DFT results

Interstitial O (O(i)) in MoNb2O8 [P1, no. 1] was studied in r2SCAN with HSE06 band edges, where its ZPL (h⁺ capture at q = 0) equals 1.98 eV.
Within DFT-r2SCAN, a film of Ho on c-BN (110) is found to have an interfacial energy σ of 0.66 J m-2.
MnFeAs [P-62m] was studied in r2SCAN + SOC, where its MAE/V equals 0.042 MJ/m³ and its E_MCA equals 0.0056 meV per magnetic atom.
Within DFT-r2SCAN, 193Ir Mössbauer spectroscopy of Au3IrMg4 [P4/mmm, no. 123] is found to have a quadrupole splitting ΔEQ of Ir of 1.40 mm/s, a principal EFG component Vzz at the Ir site of 9.08 ×10²¹ V/m² and an electric field gradient asymmetry η at the iridium nucleus of 0.00.
Ba5P3 [P63/mcm] was studied in r2SCAN+rVV10, where its calculated min. direct gap equals 0.67 eV.
Within r2SCAN+U, CuIr2O6 [P42/mnm, no. 136] is found to have a principal EFG component Vzz at the Ir site of -19.1 ×10²¹ V/m² and an electric field gradient asymmetry η at the iridium nucleus of 0.05.
Within r2SCAN with HSE06 band edges, Ge at the B position (Ge(B)) in B5Lu3O12 [Pmna, no. 53] (site 4h at 0 0.46 0.15, in the growth that favours it most) (remark: further charges may be stable) is found to have an energy of formation for net charge +1 with the electron chemical potential at the VBM of -2.46 eV.
BaNbO6Sb [P-31c, no. 163] was studied in DFT-r2SCAN, where its polaronic hole mass equals 5.5 m0.
Within r2SCAN with HSE06 band edges, Ta on Ag's site in AgTaO3 [R-3c] (in equilibrium with the phases into which the crystal would decompose) (remark: further charges may be stable) is found to have an energy of formation for net charge +3 with the electron chemical potential at the VBM of -0.79 eV and an energy of formation for net charge +2 with the electron chemical potential at the VBM of 2.58 eV.
Sb at the Te position (Sb(Te)) in Cu10S13Te4 [Cm, no. 8] (site 2a at 0.21 0 0.53) was studied in DFT-HSE06, where its (−/0) thermodynamic transition level above the valence band edge equals 0.07 eV and its (−/0) thermodynamic transition level below the conduction band edge equals 1.18 eV.
Within r2SCAN with HSE06 band edges, interstitial Se (Se(i)) in ordered MgSe0.5S0.5 [R-3m, no. 166] (in the growth that favours it most) (remark: further charges may be stable) is found to have an energy of formation for net charge 0 with the electron chemical potential at the VBM of 2.08 eV, an energy of formation for net charge -1 with the electron chemical potential at the VBM of 5.37 eV and an energy of formation for net charge -2 with the electron chemical potential at the VBM of 8.35 eV.
a film of MoN on AlN (10-10) was studied in DFT-r2SCAN, where its interfacial energy σ equals 1.37 J m-2.
Cl3CoH4N [P1, no. 1] was studied in r2SCAN+U+rVV10, where its shortest N–H bond length equals 1.02 angstrom, its shortest H–Cl bond length equals 2.31 angstrom and its shortest Co–Cl bond length equals 2.43 angstrom.
Within r2SCAN + SOC, Bi3FePd12 [P4/mmm, no. 123] is found to have a MAE/V of 0.12 MJ/m³ and an E_MCA of 0.19 meV per magnetic atom.
Electrons in Pd2Sb [Cmc21] was studied in HSE06 + SOC, where its Seebeck coefficient S at T = 600 K and doping concentration 1e+18 cm⁻³ equals -1 uV/K, its Seebeck coefficient S at T = 600 K and doping concentration 1e+19 cm⁻³ equals -1 uV/K, its Seebeck coefficient S at T = 600 K and doping concentration 1e+20 cm⁻³ equals -1 uV/K and its Seebeck coefficient S at T = 600 K and doping concentration 1e+21 cm⁻³ equals 1 uV/K.
Mn2N2Ni [I4/mmm, no. 139] was studied in r2SCAN + SOC, where its orbital moment μL of Mn for spins parallel to the c axis equals -0.008 μB and its μ_orb of Mn (spins ∥ [110]) equals -0.002 μB.
Within r2SCAN + SOC, Co5P2Y [Immm, no. 71] is found to have a MAE/V of 0.48 MJ/m³ and an E_MCA of 0.075 meV per magnetic atom.
Within DFT-r2SCAN, 193Ir Mössbauer spectroscopy of FeIrNbPt [I-4m2, no. 119] is found to have a quadrupole splitting ΔEQ of Ir of 0.01 mm/s.
Within DFT-r2SCAN, Zr5MnRu4 [P4/mmm] is found to have a Curie temp. of 762 K, a mean-field transition temperature TMF of 1200 K, a θCW of 1200 K and a spin wave (SW) bandwidth WSW of 464 meV.
Within DFT-r2SCAN, Gd3O12Sb5 [I-43m, no. 217] (at 300 K) is found to have a phonon frequency at which cumulative κ_lat reaches 50% of the total of 35 cm^-1 and a phonon frequency at which cumulative κ_lat reaches 90% of the total of 123 cm^-1.
A neutral Nb vacancy (V(Nb)) in Al2CNb3 [P4132, no. 213] (Nb-rich) was studied in DFT-r2SCAN, where its unrelaxed defect formation energy equals 4.22 eV.
amorphous Ba0.7Al0.3O1.15 on GaN was studied in r2SCAN with hybrid band edges (remark: a learned potential made the glass; this method failed a lab check: barrier for electrons), where its conduction-edge offset (Ba0.7Al0.3O1.15 relative to GaN) equals 1.72 eV.
CoFe2 [Cmmm, no. 65] was studied in r2SCAN + SOC, where its MAE/V equals 0.065 MJ/m³, its E_MCA equals 0.0047 meV per magnetic atom, its μ₀H_a equals 0.067 T, its magnetic hardness parameter κ equals 0.12 and its upper bound on (BH)_max equals 127 kJ/m³.
Within r2SCAN+rVV10, the 197Au Mössbauer spectrum of CuAuSe2 [C2/m] is found to have a quadrupole splitting ΔEQ of Au of -4.38 mm/s, a principal EFG component Vzz at the Au site of -41.3 ×10²¹ V/m² and an electric field gradient asymmetry η at the gold nucleus of 0.03.
Within r2SCAN + SOC, CrHfSe4Tl [P2/m, no. 10] is found to have an orbital magnetic moment of chromium with spins along the b axis of 0.005 μB and an orbital moment of Cr with magnetisation in the [1 0 −0.78] direction of 0.005 μB.
ordered ZnTe0.2Se0.8 [I-4m2, no. 119] was studied in HSE06 + SOC, where its intrinsic carrier concentration ni at T = 900 K equals 1.9e+14 cm⁻³.
Within r2SCAN + SOC, Co2Ga2Mn2NiPt [P-4m2, no. 115] is found to have a MAE/V of -0.12 MJ/m³ and an E_MCA of -0.014 meV per magnetic atom.
Within r2SCAN+U, F6FeNb [P-1, no. 2] is found to have a square root of the a-axis mean-square displacement of F at 298 K of 0.145 angstrom, a b-axis RMS displacement of F at 298 K of 0.144 angstrom and an rms vibrational amplitude of fluorine in the c direction at 298 K of 0.147 angstrom.
Interstitial Ti (Ti(i)) in O20Sn9Ti [C2/m, no. 12] (in the growth that favours it most) was studied in r2SCAN with HSE06 band edges (remark: further charges may be stable), where its energy of defect formation with the Fermi level at the gap centre equals -0.77 eV.
Within r2SCAN with HSE06 band edges, Sb at the Ge position (Sb(Ge)) in Er2Ge2O7 [P41212, no. 92] (in the growth that favours it most) (remark: further charges may be stable) is found to have an energy of defect formation with the Fermi level at the gap centre of 0.87 eV.
Co2La2NP2 [C2/m, no. 12] was studied in r2SCAN + SOC, where its orbital magnetic moment of phosphorus with spins along the b axis equals 0.003 μB.
Within DFT-HSE06, S vacancy in TlAlGeS3 [P21/m] (site 2e at 0.64 0.25 0.4) (remark: further charges may be stable) is found to have a (+/2+) thermodynamic transition level above the valence band edge of 0.30 eV, a (+/2+) thermodynamic transition level below the conduction band edge of 0.81 eV, a (0/+) thermodynamic transition level above the valence band edge of 0.44 eV and a (0/+) thermodynamic transition level below the conduction band edge of 0.67 eV.